Relaxed structures from a DFT study of Ca on Ga's site next to interstitial Li in Ga2O3 (C2/m)

They can include metastable forms and reference structures, such as a clean host or a free molecule. Learned potentials proposed many of the starting structures, and made any amorphous part.

A periodic cell (CaGa67LiO102, charge +1, net moment 1 μB), relaxed in HSE06:
171
Lattice="-3.3664 -4.563 -11.2802 -1.3865 -12.168 5.6401 -10.8923 6.084 -5.6401" pbc="T T T"
Ga -13.543 1.508 -15.262
O -13.108 -4.57 -13.503
O -13.113 -1.541 -13.495
O -13.073 1.499 -13.49
Ga -10.219 -3.044 -12.942
Ga -10.231 -0.007 -12.94
O -9.212 -4.551 -12.65
O -9.237 -1.524 -12.648
Ga -13.415 -6.098 -12.341
Ga -13.46 -3.061 -12.341
Ga -13.433 -0.016 -12.341
O -11.525 -6.103 -11.663
O -11.567 -3.056 -11.66
O -5.402 -4.558 -11.635
O -11.559 -0.003 -11.639
O -13.557 -4.596 -10.955
O -13.565 -7.635 -10.93
O -7.463 -6.075 -10.915
O -7.452 -3.033 -10.892
O -13.594 -1.498 -10.94
Ga -11.697 -4.575 -10.265
Ga -11.761 -1.546 -10.253
Ga -11.722 -10.644 -10.198
Ga -11.69 -7.613 -10.244
Ga -5.568 -6.093 -10.236
Ga -5.542 -3.069 -10.227
Ga -11.792 1.529 -10.22
O -9.788 -7.624 -9.916
O -3.651 -6.085 -9.915
O -9.803 -4.574 -9.921
O -9.875 -1.585 -9.942
O -9.902 1.558 -9.925
Ga -9.038 -0.002 -9.733
Ga -8.8 -9.144 -9.612
Ga -8.814 -6.095 -9.631
Ga -8.822 -3.058 -9.633
O -12.082 -12.176 -9.066
O -12.049 -9.125 -9.069
O -5.901 -7.601 -9.068
O -12.061 -6.088 -9.093
O -5.901 -4.574 -9.078
O -12.107 -3.066 -9.088
O -12.062 -0.014 -9.074
O -12.087 3.057 -9.063
O -5.807 -1.557 -9.025
Li -6.955 -0.23 -8.636
O -8.391 -6.064 -7.853
O -8.376 -3.013 -7.861
O -8.52 -0.007 -7.912
O -8.395 -12.191 -7.801
O -8.325 -9.133 -7.839
Ga -5.44 -10.682 -7.314
Ga -11.587 -9.127 -7.287
Ga -5.464 -7.598 -7.289
Ga -11.605 -6.077 -7.315
Ga -5.428 -4.583 -7.319
Ga -11.63 -3.042 -7.317
Ga -11.606 0.008 -7.299
Ga -11.613 3.051 -7.297
Ga -5.315 -1.572 -7.228
O -4.437 -12.192 -7.01
O -10.62 -10.666 -7.02
O -4.502 -9.136 -6.978
O -10.618 -7.591 -7.031
O -4.452 -6.091 -6.997
O -10.627 -4.549 -7.018
O -4.4 -3.103 -6.989
O -10.643 -1.527 -7.015
O -10.618 1.535 -7.02
O -10.599 4.56 -7.021
Ga -8.711 -10.649 -6.669
Ga -8.707 -7.601 -6.694
Ga -8.72 -4.541 -6.721
Ga -2.5 -3.064 -6.688
Ga -8.748 -1.527 -6.671
Ga -8.713 1.537 -6.698
Ga -8.716 -13.69 -6.634
O -6.808 -10.823 -6.066
O -6.784 -1.481 -6.059
O -6.761 -13.717 -5.979
O -12.938 -9.127 -5.994
O -6.826 -7.43 -6.036
O -12.917 -6.079 -5.979
O -6.796 -4.492 -6.05
O -6.801 1.507 -6.015
O -9.014 -9.125 -5.356
O -8.861 -6.049 -5.265
O -2.734 -4.573 -5.266
O -8.853 -3.016 -5.294
O -2.696 -1.522 -5.261
O -8.855 0.002 -5.311
O -8.856 3.032 -5.298
O -8.896 -12.227 -5.179
Ga -6.757 -12.211 -4.702
Ga -6.944 -5.938 -4.721
Ga -13.116 -7.592 -4.572
Ga -6.955 -2.978 -4.615
Ga -6.95 0.022 -4.61
Ga -6.977 3.038 -4.564
Ca -6.941 -9.161 -4.502
O -5.011 -15.216 -4.261
O -11.22 -7.573 -4.251
O -11.191 -4.544 -4.257
O -5.041 -3.011 -4.288
O -11.179 -1.519 -4.27
O -11.182 1.519 -4.273
O -4.919 -12.166 -4.248
O -4.819 -9.129 -4.168
O -5.067 -6.102 -4.22
O -5.041 0.016 -4.247
Ga -3.982 -13.719 -3.968
Ga -10.273 -9.114 -4.01
Ga -10.217 -6.064 -3.988
Ga -4.083 -4.547 -3.969
Ga -10.19 -3.034 -3.982
Ga -4.038 -1.501 -3.967
Ga -10.192 0.001 -3.995
Ga -10.199 3.038 -3.988
Ga -3.899 -10.653 -3.929
Ga -3.962 -7.575 -3.934
O -7.266 -4.494 -3.472
O -7.299 -1.484 -3.456
O -7.313 1.522 -3.439
O -7.315 -10.973 -3.285
O -7.343 -7.285 -3.206
O -3.562 -13.706 -2.188
O -9.713 -9.125 -2.247
O -9.688 -6.116 -2.225
O -3.586 -4.54 -2.205
O -9.708 -3.058 -2.216
O -3.588 -1.506 -2.195
O -3.6 1.54 -2.175
O -3.53 -10.661 -2.139
O -3.547 -7.563 -2.149
Ga -6.832 -4.539 -1.69
Ga -6.823 -1.508 -1.68
Ga -6.758 -10.688 -1.573
O -5.834 -9.108 -1.44
Ga -6.765 -7.547 -1.405
O -11.957 -4.584 -1.376
O -5.838 -3.027 -1.39
O -5.771 -12.2 -1.274
O -5.802 -6.026 -1.321
Ga -10.084 -7.615 -1.052
Ga -3.877 -12.182 -1.012
Ga -3.9 -9.114 -1.026
Ga -3.894 -6.046 -1.016
Ga -10.043 -4.574 -1.048
Ga -3.933 -3.026 -1.04
Ga -3.932 0.007 -1.04
O -8.16 -4.589 -0.378
O -2.046 -3.029 -0.353
O -2.038 -9.112 -0.338
O -8.201 -7.62 -0.304
O -2.032 -6.063 -0.342
O -4.095 -10.621 0.389
O -4.107 -7.606 0.387
O -10.226 -6.095 0.351
O -4.085 -4.549 0.377
Ga -2.212 -10.635 1.066
Ga -2.201 -7.604 1.055
Ga -2.202 -4.558 1.064
O -6.434 -9.127 1.34
O -6.431 -6.104 1.382
Ga -5.431 -10.636 1.69
Ga -5.435 -7.619 1.703
O -2.564 -12.151 2.221
O -2.547 -9.118 2.223
O -2.543 -6.089 2.203
Ga -2.084 -12.17 3.986
Ga -2.053 -9.148 3.98

A periodic cell (CaGa67LiO102), relaxed in HSE06:
171
Lattice="-3.3664 -4.563 -11.2802 -1.3865 -12.168 5.6401 -10.8923 6.084 -5.6401" pbc="T T T"
Ga -13.541 1.506 -15.254
O -13.108 -4.568 -13.506
O -13.102 -1.542 -13.498
O -13.061 1.498 -13.486
Ga -10.221 -3.049 -12.955
Ga -10.232 -0.014 -12.959
O -9.212 -4.555 -12.656
O -9.24 -1.531 -12.648
Ga -13.422 -6.094 -12.341
Ga -13.46 -3.058 -12.341
Ga -13.432 -0.017 -12.34
O -11.527 -6.105 -11.667
O -11.565 -3.061 -11.667
O -5.402 -4.559 -11.626
O -11.552 -0.007 -11.646
O -13.557 -4.601 -10.956
O -13.576 -7.628 -10.924
O -7.462 -6.074 -10.914
O -7.456 -3.039 -10.884
O -13.59 -1.501 -10.944
Ga -11.697 -4.58 -10.268
Ga -11.759 -1.549 -10.257
Ga -11.715 -10.653 -10.229
Ga -11.696 -7.62 -10.243
Ga -5.566 -6.091 -10.228
Ga -5.548 -3.072 -10.214
Ga -11.775 1.531 -10.226
O -9.791 -7.622 -9.922
O -3.649 -6.087 -9.909
O -9.804 -4.575 -9.929
O -9.872 -1.588 -9.939
O -9.889 1.558 -9.928
Ga -9.03 -0.005 -9.733
Ga -8.804 -9.142 -9.619
Ga -8.816 -6.096 -9.633
Ga -8.824 -3.063 -9.62
O -12.072 -12.185 -9.087
O -12.048 -9.133 -9.074
O -5.9 -7.604 -9.075
O -12.06 -6.091 -9.092
O -5.901 -4.576 -9.06
O -12.104 -3.069 -9.093
O -12.057 -0.014 -9.082
O -12.077 3.058 -9.065
O -5.812 -1.56 -9.015
Li -6.948 -0.235 -8.581
O -8.323 -9.135 -7.853
O -8.388 -6.064 -7.864
O -8.532 -0.017 -7.909
O -8.403 -12.195 -7.817
O -8.377 -3.025 -7.849
Ga -5.44 -13.697 -7.296
Ga -5.447 -10.672 -7.313
Ga -11.578 -9.132 -7.295
Ga -5.468 -7.596 -7.292
Ga -11.594 -6.08 -7.314
Ga -5.45 -4.594 -7.286
Ga -11.637 -3.05 -7.318
Ga -11.62 0 -7.302
Ga -11.609 3.05 -7.297
Ga -5.308 -1.58 -7.22
O -4.445 -12.184 -7.009
O -10.622 -10.676 -7.029
O -4.495 -9.134 -6.992
O -10.61 -7.596 -7.043
O -4.442 -6.095 -7.017
O -10.624 -4.549 -7.027
O -4.399 -3.114 -6.981
O -10.652 -1.532 -7.016
O -10.632 1.524 -7.014
O -10.604 4.557 -7.006
Ga -8.709 -10.646 -6.683
Ga -8.692 -7.6 -6.695
Ga -8.706 -4.563 -6.693
Ga -2.496 -3.068 -6.683
Ga -8.755 -1.539 -6.665
Ga -8.725 1.532 -6.697
Ga -8.719 -13.688 -6.637
O -6.814 -10.825 -6.072
O -6.83 -7.441 -6.064
O -6.784 -1.482 -6.062
O -6.775 -13.713 -5.972
O -12.926 -9.122 -5.997
O -12.912 -6.083 -5.981
O -6.8 -4.512 -6.01
O -6.802 1.496 -6.022
O -9.019 -9.146 -5.382
O -8.879 -6.031 -5.292
O -2.714 -4.564 -5.27
O -8.857 -3.011 -5.285
O -2.689 -1.522 -5.257
O -8.861 -0.004 -5.311
O -8.855 3.025 -5.3
O -8.896 -12.236 -5.185
Ga -6.779 -12.2 -4.698
Ga -13.098 -7.591 -4.572
Ga -6.968 -6.041 -4.587
Ga -6.952 -3.013 -4.612
Ga -6.949 0.012 -4.616
Ga -6.966 3.039 -4.602
Ca -6.948 -9.131 -4.481
O -11.203 -7.574 -4.252
O -5.027 -6.079 -4.251
O -11.189 -4.55 -4.261
O -5.034 -3.009 -4.283
O -11.186 -1.518 -4.272
O -11.182 1.52 -4.274
O -5.018 -15.219 -4.247
O -4.932 -12.166 -4.246
O -4.807 -9.136 -4.19
O -5.037 0.012 -4.245
Ga -3.995 -13.718 -3.964
Ga -10.246 -9.112 -4.013
Ga -10.187 -6.067 -3.976
Ga -4.069 -4.542 -3.975
Ga -10.198 -3.036 -3.98
Ga -4.033 -1.502 -3.965
Ga -10.197 0 -3.996
Ga -10.193 3.037 -3.99
Ga -3.902 -10.657 -3.931
Ga -3.979 -7.569 -3.941
O -7.293 -1.496 -3.461
O -7.308 1.519 -3.452
O -7.28 -4.494 -3.444
O -7.327 -10.976 -3.28
O -7.428 -7.346 -3.306
O -3.569 -13.707 -2.185
O -9.749 -9.143 -2.238
O -3.546 -7.565 -2.157
O -9.781 -6.073 -2.193
O -3.581 -4.539 -2.205
O -9.728 -3.048 -2.211
O -3.583 -1.505 -2.192
O -3.597 1.536 -2.169
O -3.535 -10.662 -2.139
Ga -6.828 -4.546 -1.671
Ga -6.824 -1.515 -1.685
Ga -6.749 -10.676 -1.574
Ga -6.837 -7.536 -1.622
O -5.845 -9.096 -1.427
O -11.988 -4.564 -1.35
O -5.834 -3.026 -1.383
O -5.771 -12.2 -1.273
O -5.82 -6.04 -1.316
Ga -10.07 -7.607 -1.066
Ga -3.876 -12.181 -1.007
Ga -3.927 -9.107 -1.031
Ga -3.923 -6.054 -1.024
Ga -10.068 -4.565 -1.04
Ga -3.929 -3.03 -1.042
Ga -3.932 0.005 -1.032
O -8.171 -4.577 -0.372
O -2.046 -3.03 -0.354
O -2.047 -9.116 -0.342
O -8.191 -7.618 -0.345
O -2.045 -6.066 -0.346
O -4.092 -10.629 0.394
O -4.105 -7.607 0.387
O -10.229 -6.092 0.366
O -4.089 -4.549 0.372
Ga -2.205 -10.635 1.065
Ga -2.211 -7.603 1.05
Ga -2.204 -4.559 1.056
O -6.434 -9.14 1.35
O -6.436 -6.097 1.388
Ga -5.428 -10.641 1.694
Ga -5.452 -7.619 1.68
O -2.555 -12.152 2.224
O -2.549 -9.117 2.222
O -2.542 -6.086 2.201
Ga -2.077 -12.169 3.993

A periodic cell (CaGa67LiO102, charge +1, net moment 1 μB), relaxed in DD-r2SCAN (26.5% exact exchange):
171
Lattice="-3.3153 -4.5262 -11.2031 -1.3831 -12.0698 5.6015 -10.7797 6.0349 -5.6015" pbc="T T T"
Ga -13.383 1.493 -15.158
O -12.952 -4.534 -13.412
O -12.957 -1.529 -13.404
O -12.917 1.486 -13.398
Ga -10.105 -3.02 -12.855
Ga -10.116 -0.008 -12.854
O -9.101 -4.514 -12.568
O -9.125 -1.513 -12.564
Ga -13.266 -6.05 -12.258
Ga -13.311 -3.037 -12.256
Ga -13.284 -0.017 -12.257
O -11.393 -6.056 -11.58
O -5.329 -4.523 -11.554
O -11.435 -3.032 -11.578
O -11.425 -0.003 -11.556
O -13.422 -7.574 -10.861
O -13.413 -4.561 -10.887
O -13.449 -1.486 -10.872
O -7.377 -6.027 -10.845
O -7.365 -3.012 -10.822
Ga -11.564 -7.553 -10.176
Ga -5.5 -6.046 -10.167
Ga -11.57 -4.54 -10.197
Ga -5.473 -3.048 -10.16
Ga -11.633 -1.535 -10.184
Ga -11.665 1.516 -10.152
Ga -11.596 -10.557 -10.129
O -9.696 -4.54 -9.851
O -9.765 -1.574 -9.872
O -9.793 1.547 -9.856
O -9.681 -7.563 -9.846
O -3.602 -6.037 -9.845
Ga -8.935 -0.002 -9.667
Ga -8.709 -6.048 -9.564
Ga -8.718 -3.036 -9.568
Ga -8.696 -9.071 -9.547
O -11.96 -12.078 -9.005
O -11.927 -9.052 -9.006
O -5.839 -7.54 -9.005
O -11.941 -6.039 -9.032
O -5.839 -4.539 -9.017
O -11.986 -3.042 -9.027
O -5.738 -1.552 -8.963
O -11.939 -0.015 -9.012
O -11.966 3.033 -9.002
Li -6.877 -0.24 -8.57
O -8.431 -0.006 -7.859
O -8.226 -9.059 -7.787
O -8.291 -6.014 -7.799
O -8.277 -2.988 -7.808
O -8.295 -12.094 -7.748
Ga -5.381 -10.596 -7.264
Ga -11.489 -6.028 -7.267
Ga -5.37 -4.548 -7.272
Ga -11.514 -3.018 -7.269
Ga -11.467 -9.054 -7.237
Ga -5.405 -7.539 -7.239
Ga -5.253 -1.564 -7.179
Ga -11.488 0.008 -7.25
Ga -11.498 3.027 -7.248
O -4.382 -12.095 -6.968
O -10.503 -10.581 -6.975
O -10.503 -7.529 -6.987
O -4.396 -6.044 -6.953
O -10.513 -4.513 -6.974
O -10.531 -1.516 -6.969
O -10.506 1.524 -6.974
O -10.486 4.522 -6.977
O -4.444 -9.064 -6.936
O -4.343 -3.083 -6.944
Ga -8.625 -4.503 -6.675
Ga -8.619 1.527 -6.654
Ga -8.619 -13.583 -6.59
Ga -8.613 -10.562 -6.623
Ga -8.611 -7.539 -6.647
Ga -2.463 -3.041 -6.642
Ga -8.655 -1.514 -6.627
O -6.733 -10.737 -6.021
O -12.801 -9.054 -5.95
O -6.749 -7.369 -5.99
O -6.72 -4.453 -6.007
O -6.709 -1.466 -6.02
O -6.725 1.496 -5.973
O -6.688 -13.609 -5.938
O -12.782 -6.031 -5.935
O -8.924 -9.05 -5.323
O -8.763 -2.991 -5.262
O -8.766 0.003 -5.278
O -8.766 3.008 -5.266
O -8.771 -5.998 -5.23
O -2.701 -4.538 -5.234
O -2.665 -1.512 -5.231
O -8.801 -12.133 -5.142
Ga -6.697 -12.116 -4.667
Ga -6.87 -5.887 -4.691
Ga -6.884 -2.953 -4.586
Ga -6.88 0.022 -4.58
Ca -6.868 -9.089 -4.461
Ga -12.986 -7.532 -4.544
Ga -6.907 3.013 -4.535
O -4.989 -2.986 -4.26
O -4.958 -15.096 -4.232
O -4.871 -12.07 -4.219
O -11.109 -7.51 -4.22
O -5.015 -6.051 -4.187
O -11.083 -4.505 -4.227
O -11.069 -1.505 -4.238
O -4.989 0.015 -4.219
O -11.072 1.507 -4.24
O -4.758 -9.056 -4.14
Ga -10.166 -9.04 -3.981
Ga -10.112 -6.012 -3.96
Ga -10.083 -3.008 -3.956
Ga -10.084 0.002 -3.968
Ga -10.091 3.013 -3.961
Ga -3.935 -13.609 -3.942
Ga -3.849 -10.572 -3.905
Ga -3.91 -7.51 -3.908
Ga -4.034 -4.509 -3.944
Ga -3.989 -1.489 -3.941
O -7.2 -4.458 -3.449
O -7.232 -1.472 -3.434
O -7.245 1.509 -3.416
O -7.247 -10.893 -3.258
O -7.275 -7.222 -3.177
O -3.519 -13.597 -2.175
O -9.609 -9.049 -2.233
O -9.588 -6.064 -2.21
O -3.539 -4.502 -2.192
O -9.604 -3.034 -2.203
O -3.543 -1.494 -2.181
O -3.555 1.526 -2.163
O -3.484 -10.577 -2.127
O -3.5 -7.501 -2.136
Ga -6.772 -4.501 -1.68
Ga -6.761 -1.496 -1.671
Ga -6.694 -10.602 -1.56
O -5.773 -9.034 -1.438
Ga -6.693 -7.485 -1.383
O -11.843 -4.546 -1.372
O -5.779 -3.002 -1.384
O -5.712 -12.103 -1.269
O -5.74 -5.973 -1.316
Ga -3.837 -12.084 -1.006
Ga -3.859 -9.041 -1.024
Ga -9.985 -7.551 -1.047
Ga -3.853 -5.996 -1.01
Ga -9.947 -4.539 -1.044
Ga -3.893 -3.003 -1.033
Ga -3.892 0.006 -1.033
O -8.08 -4.554 -0.371
O -2.017 -9.039 -0.334
O -8.122 -7.558 -0.3
O -2.01 -6.015 -0.336
O -2.025 -3.005 -0.347
O -10.133 -6.047 0.345
O -4.061 -10.536 0.379
O -4.074 -7.545 0.377
O -4.05 -4.512 0.37
Ga -2.185 -7.542 1.046
Ga -2.196 -10.548 1.056
Ga -2.185 -4.521 1.057
O -6.377 -9.053 1.33
O -6.375 -6.056 1.374
Ga -5.379 -10.551 1.677
Ga -5.38 -7.558 1.693
O -2.553 -12.053 2.204
O -2.539 -9.043 2.206
O -2.534 -6.041 2.188
Ga -2.076 -12.072 3.957
Ga -2.049 -9.074 3.951

A periodic cell (CaGa67LiO102), relaxed in DD-r2SCAN (26.5% exact exchange):
171
Lattice="-3.3153 -4.5262 -11.2031 -1.3831 -12.0698 5.6015 -10.7797 6.0349 -5.6015" pbc="T T T"
Ga -13.382 1.493 -15.148
O -12.952 -4.531 -13.414
O -12.946 -1.529 -13.406
O -12.905 1.486 -13.393
Ga -10.107 -3.024 -12.867
Ga -10.117 -0.014 -12.872
O -9.102 -4.518 -12.573
O -9.128 -1.519 -12.564
Ga -13.273 -6.044 -12.256
Ga -13.31 -3.033 -12.255
Ga -13.281 -0.017 -12.254
O -11.396 -6.056 -11.583
O -11.433 -3.036 -11.583
O -11.417 -0.006 -11.561
O -5.329 -4.524 -11.544
O -13.433 -7.566 -10.853
O -13.413 -4.566 -10.887
O -13.445 -1.487 -10.874
O -7.376 -6.025 -10.844
O -7.369 -3.017 -10.814
Ga -11.589 -10.566 -10.16
Ga -11.57 -7.558 -10.173
Ga -5.498 -6.043 -10.158
Ga -11.57 -4.543 -10.199
Ga -11.631 -1.536 -10.188
Ga -11.647 1.519 -10.156
Ga -5.479 -3.049 -10.146
O -9.684 -7.56 -9.852
O -9.697 -4.539 -9.859
O -9.762 -1.576 -9.87
O -9.779 1.549 -9.857
O -3.6 -6.038 -9.838
Ga -8.925 -0.003 -9.666
Ga -8.7 -9.067 -9.552
Ga -8.712 -6.047 -9.567
Ga -8.719 -3.039 -9.555
O -11.95 -12.086 -9.024
O -11.926 -9.059 -9.011
O -5.838 -7.543 -9.011
O -11.94 -6.041 -9.03
O -5.839 -4.541 -8.999
O -11.983 -3.045 -9.032
O -5.744 -1.553 -8.952
O -11.934 -0.014 -9.019
O -11.955 3.034 -9.003
Li -6.869 -0.243 -8.507
O -8.444 -0.016 -7.854
O -8.303 -12.097 -7.764
O -8.223 -9.059 -7.8
O -8.287 -6.013 -7.811
O -8.278 -2.999 -7.797
Ga -5.389 -10.585 -7.261
Ga -11.477 -6.03 -7.264
Ga -11.523 -3.025 -7.27
Ga -11.503 0.001 -7.252
Ga -5.384 -13.585 -7.247
Ga -11.458 -9.058 -7.245
Ga -5.408 -7.536 -7.242
Ga -5.391 -4.559 -7.238
Ga -5.245 -1.57 -7.17
Ga -11.494 3.026 -7.247
O -4.39 -12.086 -6.965
O -10.505 -10.591 -6.983
O -10.495 -7.533 -6.998
O -4.385 -6.046 -6.972
O -10.511 -4.51 -6.983
O -10.541 -1.521 -6.969
O -10.521 1.513 -6.967
O -10.491 4.52 -6.96
O -4.437 -9.06 -6.949
O -4.343 -3.093 -6.936
Ga -8.632 1.521 -6.65
Ga -8.622 -13.579 -6.592
Ga -8.611 -10.559 -6.637
Ga -8.597 -7.537 -6.647
Ga -8.612 -4.524 -6.648
Ga -2.458 -3.043 -6.637
Ga -8.662 -1.526 -6.619
O -6.74 -10.738 -6.025
O -12.79 -9.048 -5.953
O -6.753 -7.378 -6.018
O -6.724 -4.473 -5.967
O -6.709 -1.467 -6.023
O -6.727 1.485 -5.978
O -6.701 -13.604 -5.93
O -12.777 -6.034 -5.937
O -8.929 -9.07 -5.349
O -8.79 -5.979 -5.261
O -8.768 -2.985 -5.253
O -8.771 -0.003 -5.276
O -8.766 3.002 -5.266
O -2.682 -4.528 -5.237
O -2.657 -1.511 -5.226
O -8.802 -12.14 -5.149
Ga -6.719 -12.103 -4.661
Ga -6.897 -5.989 -4.559
Ga -6.882 -2.987 -4.583
Ga -6.879 0.013 -4.585
Ga -6.895 3.015 -4.572
Ga -12.967 -7.53 -4.542
Ca -6.876 -9.056 -4.439
O -4.982 -2.982 -4.254
O -4.965 -15.098 -4.216
O -4.884 -12.069 -4.216
O -4.747 -9.062 -4.161
O -11.091 -7.511 -4.22
O -4.976 -6.028 -4.22
O -11.078 -4.512 -4.229
O -11.076 -1.505 -4.239
O -4.985 0.012 -4.217
O -11.072 1.508 -4.241
Ga -10.137 -9.036 -3.983
Ga -10.091 -3.011 -3.952
Ga -10.09 0 -3.967
Ga -10.085 3.013 -3.961
Ga -3.949 -13.607 -3.938
Ga -3.853 -10.575 -3.905
Ga -3.927 -7.504 -3.914
Ga -10.077 -6.017 -3.948
Ga -4.02 -4.503 -3.948
Ga -3.983 -1.489 -3.937
O -7.215 -4.454 -3.421
O -7.226 -1.483 -3.439
O -7.241 1.508 -3.428
O -7.261 -10.893 -3.251
O -7.367 -7.275 -3.28
O -3.526 -13.596 -2.171
O -9.645 -9.067 -2.221
O -9.681 -6.022 -2.177
O -3.535 -4.502 -2.191
O -9.624 -3.023 -2.196
O -3.538 -1.493 -2.178
O -3.552 1.522 -2.156
O -3.491 -10.576 -2.125
O -3.499 -7.503 -2.143
Ga -6.768 -4.509 -1.662
Ga -6.762 -1.502 -1.675
Ga -6.685 -10.588 -1.559
Ga -6.774 -7.473 -1.61
O -5.786 -9.02 -1.424
O -5.775 -3.002 -1.377
O -5.713 -12.102 -1.267
O -5.761 -5.989 -1.31
O -11.873 -4.526 -1.344
Ga -9.972 -7.544 -1.058
Ga -3.836 -12.082 -1
Ga -3.886 -9.032 -1.026
Ga -3.883 -6.004 -1.016
Ga -9.972 -4.526 -1.032
Ga -3.89 -3.006 -1.033
Ga -3.892 0.004 -1.024
O -8.092 -4.54 -0.365
O -2.026 -9.043 -0.336
O -8.111 -7.556 -0.34
O -2.023 -6.017 -0.339
O -2.025 -3.005 -0.347
O -4.058 -10.543 0.385
O -4.071 -7.545 0.379
O -10.136 -6.043 0.36
O -4.054 -4.511 0.366
Ga -2.193 -7.541 1.043
Ga -2.187 -10.548 1.056
Ga -2.188 -4.522 1.05
O -6.378 -9.066 1.341
O -6.38 -6.047 1.381
Ga -5.375 -10.555 1.682
Ga -5.399 -7.557 1.668
O -2.544 -12.054 2.208
O -2.539 -9.043 2.206
O -2.532 -6.037 2.187
Ga -2.069 -12.069 3.964

A periodic cell (CaGa67LiO102), relaxed in r2SCAN:
171
Lattice="-3.3555 -4.5596 -11.2827 -1.3864 -12.1589 5.6413 -10.8701 6.0794 -5.6413" pbc="T T T"
Ga -13.505 1.504 -15.254
O -13.059 -4.565 -13.509
O -13.053 -1.54 -13.501
O -13.012 1.497 -13.488
Ga -10.201 -3.046 -12.962
Ga -10.212 -0.014 -12.966
O -9.188 -4.551 -12.664
O -9.214 -1.53 -12.658
Ga -13.391 -6.089 -12.345
Ga -13.429 -3.055 -12.345
Ga -13.4 -0.016 -12.343
O -11.498 -6.101 -11.663
O -11.535 -3.058 -11.664
O -5.385 -4.557 -11.624
O -11.52 -0.006 -11.641
O -13.531 -4.598 -10.967
O -13.564 -1.499 -10.954
O -13.551 -7.621 -10.933
O -7.447 -6.069 -10.923
O -7.44 -3.037 -10.893
Ga -11.672 -4.577 -10.272
Ga -11.734 -1.547 -10.26
Ga -11.691 -10.644 -10.231
Ga -11.672 -7.615 -10.245
Ga -5.554 -6.087 -10.229
Ga -5.534 -3.071 -10.217
Ga -11.75 1.53 -10.227
O -9.771 -7.617 -9.92
O -3.641 -6.082 -9.905
O -9.784 -4.573 -9.927
O -9.85 -1.588 -9.939
O -9.867 1.561 -9.925
Ga -9.006 -0.003 -9.737
Ga -8.779 -9.135 -9.616
Ga -8.791 -6.092 -9.632
Ga -8.799 -3.062 -9.621
O -12.062 -12.176 -9.09
O -12.038 -9.126 -9.075
O -5.904 -7.598 -9.075
O -12.052 -6.086 -9.095
O -5.905 -4.573 -9.063
O -12.096 -3.068 -9.097
O -12.046 -0.014 -9.084
O -12.068 3.056 -9.068
O -5.803 -1.564 -9.016
Li -6.931 -0.245 -8.554
O -8.287 -9.128 -7.853
O -8.352 -6.059 -7.865
O -8.344 -3.021 -7.852
O -8.523 -0.016 -7.909
O -8.367 -12.186 -7.82
Ga -5.44 -10.663 -7.315
Ga -11.556 -9.126 -7.299
Ga -5.46 -7.592 -7.294
Ga -11.574 -6.076 -7.319
Ga -5.442 -4.594 -7.292
Ga -11.622 -3.049 -7.324
Ga -11.602 0.001 -7.306
Ga -11.593 3.049 -7.301
Ga -5.292 -1.583 -7.221
O -4.433 -12.174 -7.016
O -10.595 -10.669 -7.035
O -4.479 -9.127 -7.001
O -10.584 -7.59 -7.05
O -4.428 -6.092 -7.023
O -10.601 -4.545 -7.035
O -4.384 -3.118 -6.986
O -10.635 -1.533 -7.019
O -10.614 1.525 -7.016
O -10.582 4.554 -7.011
Ga -8.685 -10.639 -6.682
Ga -8.671 -7.595 -6.694
Ga -8.687 -4.558 -6.697
Ga -2.484 -3.065 -6.685
Ga -8.742 -1.537 -6.667
Ga -8.71 1.533 -6.699
Ga -8.697 -13.678 -6.642
O -6.797 -10.811 -6.064
O -6.811 -7.438 -6.056
O -6.768 -1.478 -6.064
O -6.759 -13.703 -5.97
O -12.895 -9.115 -5.992
O -12.882 -6.078 -5.977
O -6.783 -4.508 -6.006
O -6.787 1.496 -6.02
O -9.001 -9.137 -5.386
O -8.864 -6.026 -5.3
O -2.71 -4.562 -5.277
O -8.843 -3.009 -5.292
O -2.685 -1.522 -5.265
O -8.846 -0.004 -5.316
O -8.841 3.025 -5.306
O -8.876 -12.224 -5.194
Ga -6.773 -12.19 -4.693
Ga -13.073 -7.586 -4.573
Ga -6.955 -6.035 -4.59
Ga -6.94 -3.009 -4.614
Ga -6.937 0.013 -4.617
Ga -6.953 3.036 -4.604
Ca -6.935 -9.123 -4.467
O -11.169 -4.546 -4.257
O -5.026 -3.006 -4.282
O -11.167 -1.516 -4.267
O -11.163 1.52 -4.268
O -5.008 -15.209 -4.244
O -4.925 -12.156 -4.242
O -4.794 -9.128 -4.193
O -11.181 -7.566 -4.248
O -5.02 -6.074 -4.247
O -5.029 0.011 -4.243
Ga -3.984 -13.707 -3.963
Ga -10.219 -9.102 -4.01
Ga -10.16 -6.061 -3.974
Ga -4.055 -4.538 -3.973
Ga -10.174 -3.033 -3.978
Ga -4.018 -1.501 -3.963
Ga -10.173 0 -3.993
Ga -10.168 3.035 -3.987
Ga -3.887 -10.649 -3.931
Ga -3.964 -7.562 -3.94
O -7.295 -1.494 -3.464
O -7.31 1.518 -3.454
O -7.284 -4.488 -3.446
O -7.33 -10.968 -3.276
O -7.437 -7.333 -3.306
O -3.547 -13.696 -2.186
O -9.714 -9.134 -2.237
O -3.52 -7.559 -2.158
O -9.751 -6.066 -2.192
O -3.556 -4.536 -2.206
O -9.692 -3.045 -2.212
O -3.559 -1.504 -2.193
O -3.573 1.534 -2.171
O -3.512 -10.653 -2.14
Ga -6.822 -4.541 -1.676
Ga -6.816 -1.513 -1.689
Ga -6.738 -10.665 -1.574
Ga -6.83 -7.527 -1.626
O -5.832 -9.085 -1.439
O -11.966 -4.559 -1.355
O -5.822 -3.024 -1.389
O -5.757 -12.19 -1.278
O -5.807 -6.033 -1.323
Ga -10.052 -7.6 -1.066
Ga -3.866 -12.17 -1.009
Ga -3.918 -9.099 -1.033
Ga -3.915 -6.049 -1.025
Ga -10.051 -4.56 -1.04
Ga -3.922 -3.028 -1.041
Ga -3.924 0.005 -1.033
O -8.154 -4.574 -0.366
O -2.042 -9.11 -0.336
O -8.173 -7.612 -0.341
O -2.038 -6.061 -0.338
O -2.041 -3.027 -0.347
O -4.09 -10.621 0.385
O -4.102 -7.6 0.379
O -10.214 -6.088 0.36
O -4.086 -4.545 0.367
Ga -2.203 -10.626 1.065
Ga -2.209 -7.596 1.052
Ga -2.203 -4.555 1.059
O -6.425 -9.134 1.35
O -6.427 -6.092 1.392
Ga -5.415 -10.633 1.696
Ga -5.439 -7.614 1.682
O -2.57 -12.143 2.223
O -2.565 -9.109 2.221
O -2.558 -6.081 2.203
Ga -2.08 -12.158 3.99
Ga -2.078 -9.125 3.981
